formula; symmetry; case; method; remark; RPA energy difference ΔE = E(AFM) − E(FM) [meV per magnetic atom]
Sr3Fe2O5; Immm; -; the RPA on the spins' coupling (on r²SCAN+U's orbitals); -; -109
LiNiSnO4; Imma; u: 2.0; the RPA on the spins' coupling (on r²SCAN+U's orbitals); -; -6
NaYMnWO6; P21; -; the RPA on the spins' coupling (on r²SCAN+U's orbitals); -; -7
Mn(BF4)2 (manganese tetrafluoroborate); Pnma; -; the RPA on the spins' coupling (on r²SCAN+U's orbitals); too small to rank the orders; 0.0